At the r2SCAN+rVV10 with HSE06 band edges level, the SrZn₂As₂(0001)/scandium tantalate (010) heterojunction shows a valence offset (film less substrate) of 4.23 eV and a conduction offset (film less substrate) of -0.48 eV.
According to HSE06 hybrid DFT, the AlInAs₂(100) [zincblende (110)]/zinc telluride (110) heterojunction (remark: not checked against measurements) has a valence offset (film less substrate) of -0.09 eV and a conduction offset (film less substrate) of -0.72 eV.
According to r2SCAN+rVV10, silver indium selenide (110) with an indium monosulfide (010) overlayer has a work of separation of 0.64 J/m², a shortest distance across of 2.47 Å and an interface dipole of 0.77 eV.
At the r2SCAN+rVV10 level, a bilayer with W₀.₂₅Mo₀.₇₅Se₂ on top of hafnium nitride chloride shows a binding energy of 14.62 meV/Å², a spacing of 3.489 Å and an interface dipole of 0.08 eV.
According to r2SCAN meta-GGA, a Sc₃Si/zirconia gate stack (remark: a learned potential made the glass) has a work function of the parted electrode of 3.232 eV and a unrelaxed work of separation of 4.423 J/m².
According to r2SCAN+rVV10 with HSE06 band edges, AgMg(110) on MgF2(101) (rutile structure) has an electron barrier of 2.35 eV.
According to r2SCAN+rVV10, P-3m1 HfS2(0001) on F-43m CuCl(111)A has a shortest distance across of 2.20 Å.
According to r2SCAN+rVV10, Pm-3m MgAu(111) on Pa-3 RuS2(100) has a shortest distance across of 2.29 Å and an interface dipole of -0.99 eV.
According to r2SCAN+rVV10, rhombohedral indium monoselenide (0001) with a scandium(III) telluride (001) overlayer has a work of separation of 0.23 J/m², a shortest distance across of 3.28 Å and an interface dipole of 0.27 eV.
According to r2SCAN+rVV10, potassium(110) on hafnium oxide (111) (baddeleyite structure) has a spacing of 2.07 Å.
According to r2SCAN+rVV10, a bilayer with In2Se3-tet on top of germanium selenide has a binding energy of 16.03 meV/Å², a spacing of 3.375 Å and an interface dipole of -0.058 eV.
According to HSE06 hybrid DFT, P_Si substitutional impurity at the TiSi(101)∥Si(001) interface (1.69×10¹⁴/cm²) (remark: an idealized interface; the same calculation in r2SCAN failed its lab check) has an energy relative to the main interface site (in place of Si, in the interior of Si) of 1.00 eV, an energy relative to the main interface site (in place of Si, in the third atomic layer of Si) of 0.50 eV, an energy relative to the main interface site (in place of Si, in the first atomic layer of TiSi) of 0.04 eV, an energy relative to the main interface site (in place of Si, in the second atomic layer of TiSi) of 0.00 eV and an energy relative to the main interface site (in place of Si, in the interior of TiSi) of -0.03 eV.
According to r2SCAN+rVV10, aluminum nitride (101̄0) with a molybdenum disilicide (001) overlayer (remark: this method failed a lab check: work of separation) has a work of separation of 2.60 J/m².
At the r2SCAN+rVV10 level, P-4m2 InGaAs2(100) [zincblende (110)] on I-42d AgAlSe2(101) shows a work of separation of 0.54 J/m², a shortest distance across of 2.46 Å and an interface dipole of -0.44 eV.
At the r2SCAN+rVV10 level, titanium nitride (100) with a cubic zirconia(110) (distorted by relaxation) overlayer (remark: an idealized interface; this method failed its lab check) shows an inverse interface capacitance with frozen ions of 1.3 m²/F and an added equivalent oxide thickness with frozen ions of 0.5 Å.
According to r2SCAN with HSE06 band edges, Y₅Si₃ on a silicon(111) substrate, with segregated Ge (remark: this method failed its lab check) has an electron barrier of 0.30 eV and a hole barrier of 0.82 eV.
At the r2SCAN meta-GGA level, Cl as an interstitial at the interface of SiO2 on Si(001), abrupt model (1.69×10¹⁴ per cm²) (remark: another sort of site lies lower; a nearly equal site gives another shift; an idealized interface; this method failed its lab check) shows a segregation energy (from the interior of Si) of -1.66 eV.
According to r2SCAN+rVV10, Fm-3m NiSi2(110) on Cmcm AgCuS(010) has a shortest distance across of 2.17 Å and an interface dipole of -0.40 eV.
According to r2SCAN+rVV10, cadmium telluride (110) with a cubic gallium nitride (110) overlayer has a work of separation of 0.89 J/m², a shortest distance across of 2.26 Å and an interface dipole of 0.17 eV.
According to r2SCAN+rVV10 with HSE06 band edges, the zinc selenide (110)/gallium arsenide (110) heterojunction has a valence offset (film less substrate) of -1.01 eV and a conduction offset (film less substrate) of 0.02 eV. In experiments on the interface of GaAs with ZnSe, the valence band offset is 1 eV (GaAs's edge is the higher, approximate, Zn-rich growth conditions) and the conduction band offset is 150 meV (ZnSe's edge is the higher, film, MBE ZnSe on n-type GaAs; varies with growth conditions, tunable pump photoreflectance).
At the r2SCAN+rVV10 level, C2/m As2Te3(201) on I-4 ZnIn2Te4(100) shows a work of separation of 0.28 J/m², a shortest distance across of 2.84 Å and an interface dipole of -0.44 eV.
At the r2SCAN+rVV10 level, Ag(111) on V-ended V3Si(001) (A15 structure) shows a work of separation of 2.31 J/m², a work of adhesion (at most twice the metal's surface energy) of 2.31 J/m², a contact angle of 30 degrees and a spacing of 1.74 Å.
At the r2SCAN+rVV10 with HSE06 band edges level, the BST50(110) [perovskite (100)]/InGaN₂(100) [wurtzite (11-20)] heterojunction shows a valence offset (film less substrate) of -1.47 eV and a conduction offset (film less substrate) of 0.24 eV.
According to r2SCAN meta-GGA, Ti in place of Ni at the interface of NiSi(100) on Si(111) (1.3×10¹⁴ per cm²) (remark: another sort of site lies lower; an idealized interface; this method failed its lab check) has an electron barrier of 0.30 eV and a hole barrier of 0.47 eV.